DFT results

| Formula | Space group | Case | Functional | Remark | Result |
|---|---|---|---|---|---|
| anatase TiO2 with 2 Er for Ti and 1 O vacancy in 16 formula units | - | lowest arrangement found, stress-free, space group P1 | HSE06 on r²SCAN+rVV10 geometries | not checked against measurements; the anatase cell is probably only metastable; 4f levels left out | calculated band gap 3.81 eV |
| reaction HI* → H* + I* on Sc/Si-terminated ScSi(010) (axes c < a < b) | - | - | optB88-vdW//rev-vdW-DF2 | the same calculation in rev-vdW-DF2 missed its lab check; the saddle is mainly another motion than the bond's breaking | activation barrier from the adsorbed reactant 0.10 eV; energy of the transition state relative to the gas-phase reactant -0.63 eV |
| Al | Fm-3m | in biaxial tension in (111), equal strains in the plane, free along its normal | r²SCAN | - | distance between the Al-Al neighbours that the load stretches most (at 0% biaxial strain) 2.820 Å; distance between the Al-Al neighbours that the load stretches most (at 0.8% biaxial strain) 2.843 Å; distance between the Al-Al neighbours that the load stretches most (at 2% biaxial strain) 2.876 Å; distance between the Al-Al neighbours that the load stretches most (at 4% biaxial strain) 2.933 Å; distance between the Al-Al neighbours that the load stretches most (at 6% biaxial strain) 2.989 Å; distance between the Al-Al neighbours that the load stretches most (at 8% biaxial strain) 3.046 Å |
| GaAl7N8 | Cm | C_i, ordered phase of the alloy | r²SCAN with HSE06 band edges | a lower state may be missing | highest stable charge 4 e; lowest stable charge -2 e |
| stack of SiO2 on Si(001) (model 4) | - | interface (1) | HISS | one small model of the interface; the same calculation in HSE06 missed its lab check | valence band offset (VBM of Si less that of amorphous SiO2) 3.86 eV; conduction band offset (CBM of amorphous SiO2 less that of Si) 3.27 eV |
| amorphous In-Zn oxide (In:Zn = 1:1) | - | O atom (bonded to 2 In and 2 Zn at 2.01 to 2.19 Å), defect-free, quenched sample 3 | r²SCAN | such values missed their lab check; a learned potential made the glass | quadrupole coupling C_Q of ¹⁷O -0.66 MHz; field-gradient asymmetry η 0.33 |
| pristine monoclinic HfO2(001) | - | C atom (in C5H7O2; bonded to O and 2 C; one of 2 alike) of reacted acetylacetone (enol) (split into C5H7O2 (on Hf) and H (on O)), adsorption density 0.95 nm⁻² | HSE06 ΔSCF on r²SCAN+rVV10 geometries | not checked against measurements; the surface is metastable, as it has a lower form; other products may be lower; less sure, as electrons probably drifted into a level that the hole pulls down | core-level C 1s binding-energy shift (relative to C bonded to O and 2 C in gaseous Hacac, 1.31, 1.38 and 1.49 Å from its heavy neighbours) 0.39 eV |
| InGaZnO4 | P2/m | Pt on Ga's site, with its cations ordered, net spin 0 μB at charge +1 and 1 μB at charge 0 | DD-r²SCAN | - | transition level above valence band (+1/0) 1.73 eV; transition level below conduction band (+1/0) 2.35 eV |
| amorphous 4:2:3 indium-gallium-zinc oxide | - | O atom (bonded to 1 In, 1 Ga and 2 Zn; 3.92 Å from the defect) at an O vacancy (charge +2; the missing O was bonded to 1 Ga and 2 Zn; nearest metals Zn at 2.0 Å, Ga at 2.1 Å, Zn at 2.3 Å, In at 3.5 Å and Ga at 3.6 Å) | LAK on r²SCAN geometries | such values missed their lab check; a learned potential made the glass | quadrupole coupling C_Q of ¹⁷O -2.40 MHz |
| magnesium-doped wurtzite ZnO (33.3% of cation sites) | - | zero external stress, random alloy modelled by one Zn32Mg16O48 SQS | HSE06 on r²SCAN+rVV10 geometries | this method missed its lab check | calculated band gap (counting any defect levels) 3.34 eV |
| methylated amorphous SiO2 with 2.8 Si-CH3/nm² and 1.4 OH/nm² (model of SiOCH) | - | reaction O-H* + Ru(tmm)(CO)3 → O-Ru(CO)3(tmm·H)* (Ru(tmm)(CO)3 = tricarbonyl(trimethylenemethane)ruthenium) at a full inhibitor layer of butanoic acid (bound by nPrCOOH + OH* → C4H7O2* + H2O; 0.7 per nm²), 1.45 nm² periodic slab, gas held at 10 Pa | transition-state theory on HSE06-D3(BJ)//r²SCAN+rVV10 | not checked against measurements; one patch of a glass that a learned potential made; the product can fall back, so it assumes a further step that takes 1 s; the slab may have a lower form; with estimated vibrations | log10 of the net rate per site in s⁻¹, ignoring competing reactions (150 °C) -29.0; log10 of the net rate per site in s⁻¹, ignoring competing reactions (250 °C) -26.1; log10 of the net rate per site in s⁻¹, ignoring competing reactions (350 °C) -24.1 |
| reaction Ni(iPr-amd)2* → Ni(iPr-amd)* + iPr-amd* on Si-terminated NiSi2(111) | - | iPr-amd: N,N'-diisopropylacetamidinate | harmonic transition-state theory on RPBE//rev-vdW-DF2 | the path may rise further; only an estimate, as no saddle converged | log10 of the forward rate constant in s⁻¹ (200 °C) -0.3; log10 of the forward rate constant in s⁻¹ (300 °C) 2.1; log10 of the forward rate constant in s⁻¹ (400 °C) 3.7; log10 of the backward rate constant in s⁻¹ (300 °C, per site at unit coverages) -18.9; log10 of the reaction probability per collision from the gas (300 °C) -19.4 |
| pre-reaction complex of the gas-phase ligand exchange MoOCl3 + BH3 → MoH(O)Cl2 + BH2Cl | - | doublet state | r²SCAN-D4//ωB97X-D3(BJ) | not checked against measurements | enthalpy at 298 K relative to the separated reactants -89.3 kJ/mol |
| CH3CH2CH2CH3 adsorbed at the Ru/Si-terminated (110) face of CsCl-type RuSi | - | - | optB88-vdW//rev-vdW-DF2 | the same calculation in rev-vdW-DF2 missed its lab check | adsorption energy (negative if bound) -0.53 eV; formation energy (against CH4(g) and H2(g)) 1.43 eV |
| silicon substituted for scandium at the coincidence-site-lattice (CSL) interface of Al3Sc(111) and Ti(0001) | - | area per solute 0.87 nm², surface cell ratio 1:4, relative rotation 0°, residual Ti strain -1.6% / -1.6% | RPBE | the same calculation in r2SCAN missed its lab check; an idealized interface, with no sites tried inside the Ti; the conductor would break within itself first | Rice-Wang change in the work of separation per solute atom (negative if embrittling) (solute on the Ti fracture surface) 0.88 eV |
| the gas-phase dissociation Fe(C4H6) → Fe + 1,3-C4H6 | - | ligand: butadiene | PBE0-D3(BJ)//ωB97X-D3(BJ) | not checked against measurements | bond dissociation energy at 0 K 1.18 eV |
| initially bare Ge(100), with buckled dimers (p(2×2)), after adsorbing 6.3 O per nm² | - | removal of one surface atom as GeO(g), 1.28 nm² cell | RPBE//r²SCAN+rVV10 | not checked against measurements; a rebuilt layer, which a real surface needn't reach; an upper bound | removal energy (at the easiest site found, with any ligands taken from the surface) 1.93 eV |
| gas-phase dissociative ionization e⁻ + GaH2(OSiMe3) → GaH2 + OSiMe3⁺ (rearranged) + 2 e⁻ | - | - | PBE0-D3(BJ)//ωB97X-D3(BJ) | not checked against measurements | thermochemical threshold energy at 0 K 10.61 eV |
| gas-phase dissociative electron attachment e⁻ + SiH2(iPr) → SiH2 + iPr⁻ | - | - | ωB97M-V//ωB97X-D3(BJ) | not checked against measurements | thermochemical threshold energy at 0 K 2.60 eV |
| rupture of the silicon-silicon bond in SiH(OSiH3)(SiH3)-SiH3 (a molecular model of native oxide on Si) on attack by the HF2⁻ ion in water | - | 3 additional explicit H₂O, etchant at 1 mol L⁻¹, associative reaction path | LC-ωPBE-D3(BJ)/SMD//B3LYP-D4 | this method missed its lab check; no saddle was found, so a constrained structure stands in for it | Gibbs energy of the first transition state relative to the separated reactants (Si-F forms, 25 °C) 83.2 kJ/mol |
| gaseous ZnC9H21NO in the saturated vapor over solid Zn2(C7H16NO)2(Et)2 (C7H16NO has SMILES CN(C)CCC(C)(C)[O-]) | - | molecular crystal, space group P21/c, Z = 2 in the primitive cell | PBE0-D4//rev-vdW-DF2 | the same calculation in rev-vdW-DF2 missed its lab check on differences between like compounds; melting and decomposition are ignored; this method overstates metal-organics' vapor pressures, on average over tenfold | mole fraction (at the temperature where the vapor pressure is 1 Torr) 6.8e-07 |
| isolated neutral Br–Te diatomic system | - | lowest electronic state found, relative to the separated-atom limit | scalar-relativistic r²SCAN | not checked against measurements | interaction energy (1.3 Å apart) 65.95 eV; interaction energy (1.4 Å apart) 44.03 eV; interaction energy (1.5 Å apart) 28.77 eV; interaction energy (1.6 Å apart) 18.18 eV; interaction energy (1.8 Å apart) 5.919 eV; interaction energy (2 Å apart) 0.399 eV |
| amorphous 2:2:1 indium-gallium-zinc oxide | - | O atom (bonded to 1 In and 2 Ga at 1.82 to 2.34 Å), defect-free, melt-quenched sample 7 | LAK on r²SCAN geometries | such values missed their lab check; a learned potential made the glass | quadrupole coupling C_Q of ¹⁷O -4.66 MHz |
| AlN | - | P_i, at the lowest point of the migration energy curve | GGA-PBEsol | not checked against measurements | lowest principal value of the elastic dipole (positive if it expands the crystal) (charge -1, Fermi level at the valence band top) 18.9 eV; middle principal value of the elastic dipole (positive if it expands the crystal) (charge -1, Fermi level at the valence band top) 31.1 eV; highest principal value of the elastic dipole (positive if it expands the crystal) (charge -1, Fermi level at the valence band top) 31.2 eV |
| hydroxylated alpha-Al2O3 (0001) carrying 15.3 × 10¹⁴ bridging OH/cm² | - | gain peak (mostly the O-H stretch of hydrogen-bonded OH bonded to two Al) in the infrared difference spectrum (after less before, reacting groups only, field normal to the surface, 20 cm-1 line width) of the step O-H* + MoCl5 → O-MoCl4* + HCl, 1.4 nm² per periodic cell | r²SCAN+rVV10 | such values missed their lab check in r2SCAN+rVV10; the product may have lower forms | harmonic wavenumber 3639 cm-1 |
| dissociative electron attachment to gas-phase CH yielding H⁻ and C | - | - | r²SCAN-D4//ωB97X-D3(BJ) | not checked against measurements | thermochemical threshold energy at 0 K 2.66 eV |
| electron-impact fragmentation of NbFCl gas into the cation NbF⁺ and the atomic anion Cl⁻ | - | - | r²SCAN-D4//ωB97X-D3(BJ) | not checked against measurements | thermochemical threshold energy at 0 K 8.93 eV |
| isolated neutral Fe–Ba diatomic system | - | lowest electronic state found, relative to the separated-atom limit | scalar-relativistic PBE0 | not checked against measurements | interaction energy (1.3 Å apart) 34.63 eV; interaction energy (1.4 Å apart) 21.51 eV; interaction energy (1.5 Å apart) 13.26 eV; interaction energy (1.6 Å apart) 8.076 eV; interaction energy (1.8 Å apart) 2.566 eV; interaction energy (2 Å apart) 0.808 eV |
| the gas-phase ion-pair formation e⁻ + BH2(NEt2) → BH(NEt2)⁺ + H⁻ + e⁻ | - | - | CCSD(T)//ωB97X-D3(BJ) | not checked against measurements | thermochemical threshold energy at 0 K 9.87 eV |
| H2 on I/Ir(111) at an I precoverage of 6.8 atoms/nm² | - | slab cell with a surface area of 1.03 nm² | RPBE//rev-vdW-DF2 | a rough estimate, and no saddle | energy to press the molecule through the layer, relative to the gas 0.86 eV |
| gas-phase dissociation Hf(OMe)3(SMe) → Hf(OMe)3 + SMe | - | - | r²SCAN-D4//ωB97X-D3(BJ) | not checked against measurements | bond dissociation energy at 0 K 3.76 eV |
| nonpolar orthorhombic Pbcn HfO2 co-doped with 6.25 cat.% La and 6.25 cat.% Al and charge-compensated by vacancies on 3.12% of the oxygen sites | - | zero external stress, random alloy modelled by one Hf28La2Al2O62 SQS | GGA-PBEsol | not checked against measurements; the polar phase is strongly distorted | energy relative to the polar Pca21 phase 51.9 meV per formula unit |